First-principles data

1. Rb<sub>2</sub>CrO<sub>4</sub> (rubidium chromium oxide) [Pnma], electrons: HSE06 + SOC (remark: The electrons are so heavy that they may hop rather than move in bands, which the calculation assumes) maximum PF/τ at 300 K 7.3 ×10¹⁰ W/(m K² s), maximum PF/τ at 600 K 7.0 ×10¹⁰ W/(m K² s), maximum PF/τ at 900 K 5.9 ×10¹⁰ W/(m K² s)
2. barentsite (Na<sub>7</sub>Al(CO<sub>3</sub>)<sub>2</sub>(HCO<sub>3</sub>)<sub>2</sub>F<sub>4</sub>): r2SCAN meta-GGA ε(0) 5.3
3. DyCuAl [P-62m]: r2SCAN meta-GGA resistivity ρ<sub>a</sub> at T = 300 K 42 μΩ-cm, c-axis resistivity at 300 K 29 μΩ-cm
4. CrTiWO6 [P42nm], at 600 K: r2SCAN+U lattice thermal conductivity along the a axis within a single 100 nm grain 3.5 W m-1 K-1, lattice contribution to the thermal conductivity along b within one grain of size 100 nm 3.5 W m-1 K-1, intragrain lattice thermal conductivity along c for a grain size of 100 nm 3.4 W m-1 K-1